Calculated properties

Task: estimate the r2SCAN+rVV10 result for Lu<sub>2</sub>Zr<sub>2</sub>O<sub>7</sub> (C2/m, no. 12).
Answer: density 6.25 g/cm³, energy above competing phases 165 meV/atom and cohesive energy 7.44 eV/atom

Task: estimate the r2SCAN+rVV10 result for the Sc<sub>4</sub>GeN<sub>3</sub> (10-10) surface (P6<sub>3</sub>/mmc, no. 194).
Answer: surface energy 1.68 J/m²